Task: estimate the HSE06 result for a peroxide-type STH defect (q = +2) in a-InGaZnO₄ (low density, 4.75 g cm⁻³) (on atoms no more than a few Å from an O site at the VB top that originally had Zn–O bonds of 1.85 and 1.91 Å and one In–O bond of 2.08 Å) (remark: a learned potential made the glass; not checked against measurements, and a related check on crystals missed; one site in one model; includes a lasting rearrangement of the glass).
Answer: Ec − ε(2+/0) 2.06 eV and ε(2+/0) − Ev 0.65 eV